GaOCl (Pca2$_{1}$) by r2SCAN+rVV10 => hole mass in the heaviest direction 9.61 mₑ, holes' distance to the next band at their edge 0.15 eV, electrons' least distance to the next band, among the states near their edge 2.94 eV, holes' least distance to the next band, among the states near their edge 0.03 eV